Calculated properties

Formula & Case & Method & Remark & Zero-point correction to the reaction energy (from the separated reactants to the separated products) [eV] \\
\hline
H-terminated Si0.5Ge0.5(100)-(2×1) surface with one H per dimer atom & etch step (*Si)GeH3 + H(g) → *Si• + GeH4(g) (H• breaking the last Ge-Si back bond, from the Ge side; once the site has reacted with 2 H2), bonded neighbors of one Ge in the initial state: H (1.53 Å), H (1.53 Å), H (1.54 Å), Si (2.39 Å), lateral cell area 1.22 nm² & r²SCAN+rVV10 & one random arrangement of the alloy & 0.15 \\